When fluorine at a Σ13 (510)[001] symmetrical tilt grain boundary in body-centered cubic tungsten (1.3 solute atoms per nm²) is calculated with r2SCAN (remark: this method missed its lab check), the ΔE<sub>seg</sub> of the lowest-energy segregation site vs. the most stable bulk W site (negative = favourable) is -3.70 eV.